First-principles data

According to r2SCAN+rVV10, Cs8AuTl3In5Ga3 [P6_3, hexagonal] has a formation energy of -0.3 eV per atom.